DFT results

rev-vdW-DF2//r2SCAN+rVV10 gives the reaction Ga(CF3COO)2* + F* → Ga vacancy + GaF(CF3COO)2(g) at a top Ga atom (originally bonded to 5 F) on GaF3(01-12), fivefold site (2.01 nm² cell) (remark: not checked against measurements; a state may be metastable) an etch product desorption energy of 4.29 eV. HSE06-D3(BJ)//r2SCAN+rVV10 gives the reaction Hf(SCH3)* + 3 F* → Hf vacancy + HfF3(SCH3)(g) at a top Hf atom (originally bonded to 6 F; already out on the surface, 6.3 Å from its lattice site) on fluorinated monoclinic HfO2(-111), with 18.3 F per nm² (in a rebuilt form of the surface, 1.31 nm² cell) (remark: not checked against measurements; the surface has many rebuilt forms, and lower ones may exist; the surface is metastable, as it has a lower form) an etch product desorption energy of 2.58 eV. HSE06-D3(BJ)//r2SCAN+rVV10 predicts that the reaction Hf(C2H5)2* + 2 F* → Hf vacancy + HfF2(C2H5)2(g) at a top Hf atom (originally bonded to 6 F) on (-111) facet of HfF4 (1.78 nm² cell) (remark: not checked against measurements) has an etch product desorption energy of 2.87 eV. r2SCAN+rVV10 predicts that the reaction Al(NH2)2* + F* → Al vacancy + AlF(NH2)2(g) at a top Al atom (originally bonded to 6 F) on six-coordinate site of α-AlF3(01-12) (1.92 nm² cell) (remark: not checked against measurements) has an etch product desorption energy of 6.58 eV. r2SCAN+rVV10 gives the reaction Cu(NMe3)* + Cl* → Cu vacancy + CuCl(NMe3)(g) at a top Cu atom (originally bonded to 3 Cl) on (110) facet of CuCl (1.60 nm² cell) (remark: not checked against measurements; the whole slab distorted, so it may not be the real surface) an etch product desorption energy of 1.91 eV.